GaAs (gallium arsenide), Al substituting for Ga, electrically neutral by HSE06 (partly with r²SCAN force constants) + T-matrix (remark: not checked against measurements) -> f_res,min from the phonon scattering phase shifts, sharp or broad resonance 3.5 THz
amorphous In-Zn-O with In:Zn = 1:1, Zn atom (bonded to 4 O; 3.65 Å from the defect) (the higher in coupling of 2 such) at an O vacancy (charge 0; the missing O was bonded to 1 In and 2 Zn; nearest metals Zn at 1.4 Å, Zn at 1.7 Å, In at 1.9 Å, Zn at 3.4 Å and Zn at 3.5 Å) by HSE06 on r²SCAN geometries (remark: such values missed their lab check; a learned potential made the glass) -> ⁶⁷Zn quadrupolar coupling constant C_Q 25.6 MHz
gas-phase oxidative addition Ru(CH3)Cp(CO) + CH3OH → RuH(CH3O)(CH3)Cp(CO) by PBE0-D3(BJ)//ωB97X-D3(BJ) (remark: the same calculation in ωB97M-V missed its lab check on activation energies) -> ΔH‡(298 K) relative to separated reactants on the singlet surface 27.1 kJ mol⁻¹
zb-Al₀.₇₅Sc₀.₂₅N:Mg,Si with Mg on 2.08% and Si on 2.08% of cation sites, 0 GPa, Al₃₄Sc₁₂SiMgN₄₈ quasirandom supercell, single configuration by r²SCAN+rVV10 -> effective coordination number around Al 4.0, average bond distance of Al to its bonded neighbors 1.906 angstrom, effective coordination number around Sc 4.0, average bond distance of Sc to its bonded neighbors 2.064 angstrom, effective coordination number around Mg 4.0, average bond distance of Mg to its bonded neighbors 2.048 angstrom
Mo₃Si(110) surface reaction CH₂N* → HCN* + H* (Si-terminated slab, 17.7 at./nm² of preadsorbed Si), simulation cell of 1.35 nm² in the surface plane by harmonic transition-state theory on r²SCAN+rVV10//rev-vdW-DF2 (remark: the same calculation in rev-vdW-DF2 missed its lab check on clean surfaces' barriers; the surface itself rearranges; the layer rearranges into a lower form than its reference; the search may have missed a lower arrangement of the layer) -> log10(k_rev/s⁻¹) at 300 °C, per site at unit coverages 5.4
amorphous mixed oxide of indium, gallium and zinc in the atomic proportions 2:1:3, Zn atom (bonded to 4 O and 1 H; to 5 O without the defect; 1.99 Å from the defect) at an O vacancy holding two H (charge 0; as two H on metals; the missing O was bonded to 3 In and 1 Zn; nearest metals In at 2.0 Å, Zn at 2.3 Å, In at 2.5 Å, In at 2.5 Å and Zn at 2.6 Å) by r2SCAN (remark: not checked against measurements; a learned potential made the glass; with the core hole its sign may differ) -> initial-state ΔBE(Zn 1s) vs. the Zn mean in the defect-free film 0.31 eV, initial-state Zn 1s core-level binding energy shift relative to the same atom in the defect-free structure 0.51 eV
amorphous In-Ga oxide (In:Ga = 2:1), In atom (neighbours O at 1.99, 2.06, 2.09, 2.22 and 2.52 Å; nearest metal Ga at 2.99 Å; 2.46 Å from the defect) at an O vacancy (charge +2; the missing O was bonded to 4 In; nearest metals In at 2.3 Å, In at 2.4 Å, In at 2.5 Å, In at 2.8 Å and In at 3.0 Å) by HSE06 on r²SCAN geometries (remark: such values missed their lab check, which had only other elements; a learned potential made the glass) -> C_Q (e²qQ/h) of ¹¹⁵In -380 MHz, electric-field-gradient (EFG) asymmetry η 0.48
gas-phase dissociative electron attachment e⁻ + Pd(OH)(hfac) → Pd(hfac)⁻ + OH, hfac: hexafluoroacetylacetonato by r²SCAN-D4//ωB97X-D3(BJ) (remark: not checked against measurements) -> thermodynamic threshold energy at 0 K 0.89 eV